Computed values

## CdBe2Se2S (#9)
MS0 results
remark: doubtful: it includes the strain energy of another functional's geometry
alloy formation enthalpy from the Cc parent compounds CdBe2S3 and CdBe2Se3: 6.806 meV/atom